Simulation summary

[r2SCAN+rVV10] a free-standing (101) film of 6 cation layers cut from tetragonal (P42/nmc) Hf0.5Zr0.5O2, indexed on a 3.6 × 3.6 × 5.2 Å cell, Hf and Zr in alternate planes, bare, doped with 2 Sc for Hf and 1 O vacancy per 45 Å² cell, dopants in the second cation layer (remark: not checked against measurements; the doped film is only metastable): energy of solution of Sc from cubic bixbyite Sc2O3, releasing monoclinic HfO2 = -0.124 eV per Sc, change in the vacuum level difference across the slab relative to the undoped slab (surface closer to the dopants minus surface farther away) = -0.96 eV
[LDA on r2SCAN+rVV10 geometries] a free-standing (0001) film of 7 cation layers cut from wurtzite (P63mc) GaN, 2×2 cell, with 3 × (OH⁻ added on the positive face and H⁺ added on the negative face), doped with 1 Sc for Ga per 35 Å² cell, dopants in the middle layers (remark: not checked against measurements): solution energy (taking up rock-salt ScN and giving off wurtzite GaN) = 1.214 eV per Sc